Computed values

HSE06 run on H2Pb2O3 (space group P-3m1) finished: theoretical band gap = 1.5 eV
PBEsol run on RbNa5As2 (space group Immm), +1% biaxial strain in the (010) plane finished: strain-induced change in total energy = 0.356 meV/atom, ⟨σ∥⟩ (tension positive) = 0.327 GPa